At the HSE06 level, Ca4ScGaAl2O10 (space group P21/c) shows an average volume per atom of 12 Å^3/atom.
At the r2SCAN level, I2Mg3Te2 (space group P-3m1, trigonal) shows an average volume per atom of 31 Å^3/atom.
According to r2SCAN, BaScO2 (space group P4/nmm) has an average volume per atom of 18 Å^3/atom.
At the PBEsol level, Hf5N4Te4 (space group P2/m, monoclinic) shows an average volume per atom of 19 Å^3/atom.
According to r²SCANh, N3Pb2Zr4 (space group R-3m, rhombohedral) has an average volume per atom of 18 Å^3/atom.
At the r²SCAN+rVV10 level, GaLa4Te3 (space group P2/c, monoclinic) shows an average volume per atom of 33 Å^3/atom.
According to r²SCAN+rVV10, Se4Te2W3 (space group Cmcm, orthorhombic) has an average volume per atom of 22 Å^3/atom.
According to r2SCAN, AlC2Ta (space group P63/mmc, hexagonal) has an average volume per atom of 10 Å^3/atom.